InBr$_2$Cl (Cm) by r2SCAN+rVV10 => hole effective mass along the a axis 1.3 m_0, hole effective mass along b 3.3 m_0, hole effective mass perpendicular to the ab plane 20 m_0